Computed values

Mg3Sn5 (space group Cmmm) by r2SCAN meta-GGA → orbital-resolved DOS at E_F for Sn 5s (eV⁻¹ per Sn atom) 0.072, orbital-resolved DOS at E_F for Sn 5p (eV⁻¹ per Sn atom) 0.47
Na3Mn2ThSe6 (space group C2/m) by r2SCAN meta-GGA → calculated energy gap 0.00 eV
YNi4Si (space group Cmmm) by r2SCAN meta-GGA → real part of the dielectric function at 633 nm -7.4, optical dielectric constant (imaginary part, 633 nm) 17
Hf3AuC (space group Cmcm) by r2SCAN meta-GGA → Hf 5d electron count per atom (filled states) 3.0, band center ε_5d − E_F of occupied Hf states -2.49 eV, Au 5d electron count per atom (filled states) 9.4, band center ε_5d − E_F of occupied Au states -5.56 eV, C 2p electron count per atom (filled states) 3.4, band center ε_2p − E_F of occupied C states -3.44 eV
magnesium germanium nitride (space group Cm) by r2SCAN meta-GGA → elastic constant C46 35.5 GPa
Cs3NpCl8 (space group Cc) by r²SCAN+U → magnitude of m_s(Np) with SOC 2.05 μ_B, total spin mag. moment incl. SO coupling 1.88 μB per formula unit
HfZnAl (space group P63/mmc) by r2SCAN meta-GGA → electric field gradient V_zz at Hf -30.3 ×10²¹ V/m², asymmetry parameter of the electric field gradient at Hf 0.00, magnitude of e²qQ/h at the Hf site 2470 MHz, position of the highest-frequency peak in the hafnium NQR spectrum 529 MHz, electric field gradient V_zz at Zn 2.36 ×10²¹ V/m², asymmetry parameter of the electric field gradient at Zn 0.00
GdBiO2S (space group P3m1) by r2SCAN meta-GGA → calculated lowest direct bandgap 3.21 eV, calculated band gap in the presence of spin-orbit coupling 2.05 eV